tetragonal Ge2Nb5Sb (I4/mcm), neutral Sb-on-Nb antisite (11-fold site), supercell of 32 atoms by r2SCAN -> density of states within about 0.4 eV of the Fermi level 0.521 states/eV per atom
tetragonal Ge5TeY8 (I-4), Pb-for-Ge substitution (site 1 of 2), 1/10 substitution by r2SCAN -> lattice constant a 8.993 Å, lattice constant c 8.859 Å, mean distance from the doped site to its 8 nearest neighbours 3.161 Å, change in volume per atom 1.658 %
BaRu2BP (I4mm) by PBEsol -> formation energy -0.6 eV/atom
monoclinic Cr2N5Zr3(100) surface (C2/m), 17.5 Å thick by HSE06 -> calculated band gap 0.0 eV
orthorhombic CrRu3 (Imm2) by PET-OMat-S (machine-learned potential) -> volume 13 Å³/atom
orthorhombic Cd2GePt2Si (Pmc21) by OFR2 -> calculated band gap 0.0 eV
Cu2InZr, slab cut parallel to the (110) plane, thickness ≈ 9 Å, Ag substituted for the outermost Cu by r2SCAN (remark: doubtful) -> density of states within about 0.2 eV of the Fermi level 0.502 states/eV per atom
orthorhombic HfIn2O5 (Cmcm) by MACE-MPA-0+D3(BJ) (machine-learned potential) -> bulk modulus 147 GPa
tetragonal Hf3Si2(101) surface (P4/mbm), 8.0 Å thick by r2SCAN -> surface energy 2.5 J/m2
tetragonal Pt6SbZn (P4/mmm), neutral vacancy on the Pt sublattice (next to 8 Pt and 4 Zn), vs. pure elements, 32 atoms/cell by PET-OMAD-S (machine-learned potential) -> formation energy 1.7 eV
trigonal K2Mg2O7Si2(10-10) surface (P-31m), 13.2 Å thick by LDA -> calculated smallest direct gap 3.936 eV
monoclinic Al4InP5 (Cm), Se-for-P substitution (site 2 of 5), x_Se = 20% by AM05 -> calculated widest gap near the Fermi level 1.449 eV, calculated gap between filled and empty levels 0.000 eV
tetragonal Fe4MnNi4Pt (P4mm) by r2SCAN (remark: doubtful) -> formation energy -0.1 eV/atom
monoclinic BiLa3NP(110) surface (P21/m), 7.7 Å thick by r2SCAN -> surface energy 0.8 J/m2
tetragonal Ir4MgSc5(110) surface (P4/mmm), 6.6 Å thick by HSE06 -> calculated band gap 0.0 eV
orthorhombic BiGaO3 (Pmc21) by HSE06 -> calculated widest gap near the Fermi level 3.654 eV, calculated gap between filled and empty levels 3.654 eV